Simulation summary

compound	space group	system	theory	remark	result
TaW3S6Se2	P-6m2	-	rVV10	-	density of states within about 0.4 eV of the Fermi energy 0.213 states/eV per atom
palladium(II) hexafluoropalladate(IV)	P321	-	DFT (PBEsol)	-	density of states within about 0.4 eV of the Fermi energy 0.441 states/eV per atom
Co5NiSe8	I-4m2	-	hybrid DFT (HSE06)	doubtful: the cells may be in different spin or electronic states, so their differences needn't come from the stated change	density of states within about 0.4 eV of the Fermi energy 0.401 states/eV per atom
Fe2AlB2	Cmmm	Mn incorporated on the Fe sublattice (MnFe), substituted fraction x = 1/10	hybrid DFT (HSE06)	-	density of states within about 0.4 eV of the Fermi energy 0.118 states/eV per atom; spin polarization near E_F 1.90 %; total spin magnetic moment of the cell 18 μ_B; highest spin magnetic moment among all atomic sites 3.192 μ_B
Rh7Pt	Fm-3m	Ag incorporated on the Pt sublattice (AgPt), substituted fraction x = 1/4	DFT (r2SCAN)	-	density of states within about 0.4 eV of the Fermi energy 1.367 states/eV per atom
YNi4Si	Cmmm	-	DFT (PBEsol)	-	density of states within about 0.4 eV of the Fermi energy 0.627 states/eV per atom
Y3Pt2Ni	P21/m	-	vdW-DF3-opt2	-	density of states within about 0.4 eV of the Fermi energy 0.655 states/eV per atom
TiTaCo3Cu	R3m	Nb substituting for Ti, 1 in 4	DFT (r2SCAN)	-	density of states within about 0.4 eV of the Fermi energy 1.210 states/eV per atom
Ti5Ta5W2	C2/m	-	DFT (r2SCAN)	-	density of states within about 0.4 eV of the Fermi energy 1.274 states/eV per atom
WTi2C2Si	P3m1	Zr substituting for Ti (site 3 of 4), 1 in 16	r2SCAN+rVV10	doubtful: the cells may differ in a second way, such as a distortion that only some of them made, so their differences needn't come from the stated change	density of states within about 0.4 eV of the Fermi energy 0.359 states/eV per atom
MnCo2Al	Fm-3m	Rh incorporated on the Co sublattice (RhCo), substituted fraction x = 1/16	DFT (r2SCAN)	-	density of states within about 0.4 eV of the Fermi energy 0.715 states/eV per atom; spin polarization near E_F 23.01 %; total spin magnetic moment of the cell 33.29 μ_B; highest spin magnetic moment among all atomic sites 2.987 μ_B
Fe2B2O5	P-1	-	WC	-	density of states within about 0.4 eV of the Fermi energy 0.206 states/eV per atom; spin polarization near E_F -99.72 %; highest spin magnetic moment among all atomic sites 3.497 μ_B